DFT results

* BaAuGe (space group #198), antimony substitutional on germanium, site fraction 1/8: MS-B86bl near-Fermi-level density of states (DOS, window half-width ≈ 0.4 eV) 0.460 states/eV per atom
* MnCo3Ga4 (space group P4/mmm): r²SCAN+rVV10 (remark: doubtful: the cells may be in different spin or electronic states, so their differences needn't come from the stated change) near-Fermi-level density of states (DOS, window half-width ≈ 0.4 eV) 0.524 states/eV per atom, spin polarization ratio near the Fermi energy 0.22 %
* Zr4Sn (space group #74): LDA near-Fermi-level density of states (DOS, window half-width ≈ 0.4 eV) 1.180 states/eV per atom
* V3Fe (space group #223), cobalt substitutional on iron, site fraction 1/8: PBEsol near-Fermi-level density of states (DOS, window half-width ≈ 0.4 eV) 0.845 states/eV per atom
* Ga2AlN2As (space group #156), sulfur substitutional on arsenic (next to 1 Al and 3 Ga), doped with 25% sulfur: HSE06 (remark: doubtful: the cells may differ in a second way, such as a distortion that only some of them made, so their differences needn't come from the stated change) near-Fermi-level density of states (DOS, window half-width ≈ 0.4 eV) 0.090 states/eV per atom
* Y3NiCu2Al3 (space group #157): LDA near-Fermi-level density of states (DOS, window half-width ≈ 0.4 eV) 0.751 states/eV per atom
* MnFe5PtNi (space group #38): BEEF-vdW near-Fermi-level density of states (DOS, window half-width ≈ 0.4 eV) 0.870 states/eV per atom, spin polarization ratio near the Fermi energy -49.92 %, maximum site-projected spin moment 3.384 μB
* Cd5STe4 (space group #87): OFR2 near-Fermi-level density of states (DOS, window half-width ≈ 0.4 eV) 0.355 states/eV per atom
* Mg4RhCu3 (space group #123), gold substitutional on rhodium, site fraction 1/4: r²SCAN+rVV10 near-Fermi-level density of states (DOS, window half-width ≈ 0.4 eV) 0.342 states/eV per atom
* Hf2Cr3Al (space group #166): r²SCAN near-Fermi-level density of states (DOS, window half-width ≈ 0.4 eV) 1.043 states/eV per atom
* beta-Mn-type Mo3Al2C, cobalt substitutional on molybdenum, site fraction 1/12: HSE06 near-Fermi-level density of states (DOS, window half-width ≈ 0.4 eV) 0.404 states/eV per atom
* VTaMo2O10 (space group #99): PBEsol near-Fermi-level density of states (DOS, window half-width ≈ 0.4 eV) 0.278 states/eV per atom, spin polarization ratio near the Fermi energy -4.53 %, maximum site-projected spin moment 0.457 μB
* Fe13Co2Ni (space group #123): PBEsol near-Fermi-level density of states (DOS, window half-width ≈ 0.4 eV) 0.890 states/eV per atom, spin polarization ratio near the Fermi energy 0.56 %, maximum site-projected spin moment 2.523 μB
* Sn5Te6 (space group #12), iodine substitutional on tellurium (site 1 of 2), site fraction 1/18: LDA near-Fermi-level density of states (DOS, window half-width ≈ 0.4 eV) 0.489 states/eV per atom
* 4H-elemental silver (space group #194), substitutional zinc dopant (site 2 of 2), site fraction 1/36: r²SCAN near-Fermi-level density of states (DOS, window half-width ≈ 0.4 eV) 0.241 states/eV per atom
* ZrNi8Zn3 (space group #156): HSE12s near-Fermi-level density of states (DOS, window half-width ≈ 0.4 eV) 0.549 states/eV per atom
* Sc4Ru2GaSn (space group R-3m), neutral Sc-on-Ga antisite, 32-atom cell: HSEsol near-Fermi-level density of states (DOS, window half-width ≈ 0.4 eV) 0.423 states/eV per atom
* TaMnGa2 (space group P4/mmm): r²SCAN near-Fermi-level density of states (DOS, window half-width ≈ 0.4 eV) 0.438 states/eV per atom, spin polarization ratio near the Fermi energy -15.65 %, maximum site-projected spin moment 3.615 μB
* CaMg6Cu6 (space group #191), neutral missing magnesium atom (12-fold site), 39-atom simulation cell: HSE06 near-Fermi-level density of states (DOS, window half-width ≈ 0.4 eV) 0.331 states/eV per atom
* D019 WIr3 (space group P63/mmc), Ni substituting for Ir, 1 in 18: r²SCAN+rVV10 near-Fermi-level density of states (DOS, window half-width ≈ 0.4 eV) 0.565 states/eV per atom
* CuAl2Se4 (space group #111), antimony substitutional on selenium, site fraction 1/16: PBEsol near-Fermi-level density of states (DOS, window half-width ≈ 0.4 eV) 0.448 states/eV per atom
* titanium aluminum carbide 312 (space group #194): HSE12 near-Fermi-level density of states (DOS, window half-width ≈ 0.4 eV) 0.214 states/eV per atom
* Ta2WMoS8 (space group #156), neutral molybdenum-on-tantalum antisite (site 1 of 2), 48-atom simulation cell: v2-sregTM near-Fermi-level density of states (DOS, window half-width ≈ 0.4 eV) 0.305 states/eV per atom
* Sr2TiMoO6 (space group #123): PBEsol near-Fermi-level density of states (DOS, window half-width ≈ 0.4 eV) 0.273 states/eV per atom
* SrNb5O8 (space group #83), neutral boron interstitial, 28-atom simulation cell: HSE06 near-Fermi-level density of states (DOS, window half-width ≈ 0.4 eV) 0.124 states/eV per atom
* Ag5ZnSb (space group P4/mmm), Ni substituting for Zn, 1 in 4: SG4 near-Fermi-level density of states (DOS, window half-width ≈ 0.4 eV) 0.418 states/eV per atom
* Sr2LaFe3O9 (space group #164), ruthenium substitutional on iron (site 1 of 2), site fraction 1/9: r²SCAN near-Fermi-level density of states (DOS, window half-width ≈ 0.4 eV) 0.209 states/eV per atom, spin polarization ratio near the Fermi energy -14.90 %, net magnetic moment of the simulation cell (spin only) 35.55 μB, maximum site-projected spin moment 3.472 μB
* CrPd14Te (space group #123), neutral chromium-on-palladium antisite (site 2 of 5), 32-atom simulation cell: SOGGA near-Fermi-level density of states (DOS, window half-width ≈ 0.4 eV) 1.193 states/eV per atom, spin polarization ratio near the Fermi energy 22.99 %, net magnetic moment of the simulation cell (spin only) 9.266 μB, maximum site-projected spin moment 3.041 μB
* Ta4CuGa (space group I422), neutral Ta-on-Ga antisite, 24-atom cell: r²SCAN+SOC near-Fermi-level density of states (DOS, window half-width ≈ 0.4 eV) 0.743 states/eV per atom
* CuFeSb (space group R3m), Zn substituting for Cu (8-fold site), 1 in 8: r²SCAN near-Fermi-level density of states (DOS, window half-width ≈ 0.4 eV) 0.439 states/eV per atom, spin polarization ratio near the Fermi energy -20.12 %, net magnetic moment of the simulation cell (spin only) 22.3 μB, maximum site-projected spin moment 3.078 μB
* IrNiO4 (space group #13): r²SCAN (remark: doubtful) near-Fermi-level density of states (DOS, window half-width ≈ 0.4 eV) 0.427 states/eV per atom, spin polarization ratio near the Fermi energy -6.47 %, maximum site-projected spin moment 1.130 μB
* BaCo2Ge2 (space group #139): r²SCAN near-Fermi-level density of states (DOS, window half-width ≈ 0.4 eV) 0.461 states/eV per atom